HSE06-D3(BJ)//r2SCAN+rVV10 run on H-covered Si(001)-2×1, strained by +1.5% in its plane, neutral N atom on Si's site, 2.44 nm² cell (remark: r2SCAN+rVV10 missed its lab check; includes a rearrangement of the surface; its electronic state is in doubt) finished: segregation energy from layer 9 to the surface layer, negative if favorable = -0.88 eV
HSE06-D3(BJ)//r2SCAN+rVV10 run on Cl-covered Ge(001)-2×1, neutral Te atom on Ge's site, 1.28 nm² cell (remark: r2SCAN+rVV10 missed its lab check; its electronic state is in doubt) finished: segregation energy from layer 9 to the surface layer, negative if favorable = -1.90 eV, second-layer (first subsurface layer) segregation energy, referenced to the ninth layer, negative if favourable = -1.38 eV, segregation energy from layer 9 to layer 3 (between dimer rows), negative if favorable = -0.34 eV, fourth-layer segregation energy between the dimer rows, referenced to the ninth layer, negative if favourable = -0.21 eV, segregation energy from layer 9 to layer 4 (beneath a dimer row), negative if favorable = 0.02 eV, segregation energy from the ninth to the sixth atomic layer, negative if favourable = -0.03 eV
r2SCAN+rVV10 run on H-covered 2×1 reconstruction of diamond(001), neutral Al atom on C's site, 1.01 nm² cell (remark: this method missed its lab check; includes a rearrangement of the surface) finished: segregation energy from layer 9 to the surface layer, negative if favorable = -5.37 eV, ΔE(9→3) under a dimer row, negative when favorable = -0.75 eV
r2SCAN+rVV10 run on H-covered 2×1 reconstruction of diamond(001), neutral Ge atom on C's site, 1.01 nm² cell (remark: this method missed its lab check) finished: segregation energy from layer 9 to the surface layer, negative if favorable = -4.64 eV, second-layer (first subsurface layer) segregation energy, referenced to the ninth layer, negative if favourable = -2.92 eV, segregation energy from layer 9 to layer 3 (between dimer rows), negative if favorable = -2.31 eV, ΔE(9→3) under a dimer row, negative when favorable = 0.19 eV, fourth-layer segregation energy between the dimer rows, referenced to the ninth layer, negative if favourable = -1.35 eV, segregation energy from layer 9 to layer 4 (beneath a dimer row), negative if favorable = 0.94 eV